First-principles data

Task: estimate the r²SCAN on HSE06 geometries result for a nitrogen–nitrogen defect pair (N_O–N_O) in hafnium zirconate (HfZrO4) in Pc (polar orthorhombic phase, Hf and Zr in alternate (001) planes, charge -1, spin 1/2, on the O site with 2 Hf and 1 Zr at a mean 2.11 Å and the O site with 2 Hf and 2 Zr at a mean 2.19 Å, about C1 symmetry, nucleus: O with 2 Hf at 2.04 to 2.16 Å and 1 Zr at 2.15 Å, 2.68 Å from the atom with the most spin) (remark: this charge is never the stable one).
Answer: CQ(¹⁷O) 1.55 MHz and Voronoi spin population of the atom 0.045 electrons

Q: What does r²SCAN on HSE06 geometries give for a nickel substitutional on germanium (Ni_Ge) in tetragonal germanium(IV) oxide (charge -1, spin 1/2, about D2h symmetry, nucleus: O with 2 Ge at 1.85 to 1.88 Å and 1 Ni at 1.88 Å, 1.88 Å from the atom with the most spin, mean of 4 alike)?
A: The CQ(¹⁷O) is 8.89 MHz and the Voronoi spin population of the atom is -0.015 electrons.

Q: What does r²SCAN on HSE06 geometries give for a carbon–lanthanum defect pair (C_O–La_Hf) in ferroelectric orthorhombic hafnium(IV) oxide (charge 0, spin 1/2, on the O site with 4 Hf at a mean 2.18 Å, about C1 symmetry, nucleus: O with 3 Hf at 2.01 to 2.22 Å, 2.81 Å from the atom with the most spin) (remark: the electron may be partly the host's own)?
A: The CQ(¹⁷O) is 1.72 MHz and the Voronoi spin population of the atom is 0.029 electrons.

Q: What does r²SCAN on HSE06 geometries give for a fluorine–gallium defect pair (F_O–Ga_Zr) in baddeleyite (zirconium(IV) oxide) (charge -1, spin 1/2, on the O site with 3 Zr at a mean 2.09 Å, about C1 symmetry, nucleus: O with 3 Zr at 2.10 to 2.20 Å and 1 Ga at 2.27 Å, 2.27 Å from the atom with the most spin) (remark: this charge is never the stable one; the sign means little, as η is near 1)?
A: The CQ(¹⁷O) is 0.67 MHz.

Q: What does r²SCAN on HSE06 geometries give for S on O's site next to interstitial Cu in α-quartz SiO2 in P3221 (charge 0, spin 1/2, about C1 symmetry, nucleus: O with 2 Si at 1.64 Å and 1 Cu at 2.15 Å, 2.15 Å from the atom with the most spin) (remark: this charge is never the stable one)?
A: The CQ(¹⁷O) is -4.58 MHz and the Voronoi spin population of the atom is 0.016 electrons.

Q: What does r²SCAN on HSE06 geometries give for a silver substitutional on aluminum (Ag_Al) in α-aluminum(III) oxide (charge +1, spin 1/2, about C1 symmetry, nucleus: O with 3 Al at 1.83 to 1.94 Å and 1 Ag at 2.07 Å, 2.07 Å from the atom with the most spin)?
A: The CQ(¹⁷O) is -3.89 MHz and the Voronoi spin population of the atom is 0.221 electrons.

Q: What does r²SCAN on HSE06 geometries give for Bi on Hf's site in HfSiO4 in I41/amd (charge 0, spin 1/2, about D2d symmetry, nucleus: O with 1 Si at 1.63 Å, 1 Hf at 2.20 Å and 1 Bi at 2.21 Å, 2.21 Å from the atom with the most spin, mean of 4 alike)?
A: The CQ(¹⁷O) is 3.81 MHz and the Voronoi spin population of the atom is 0.097 electrons.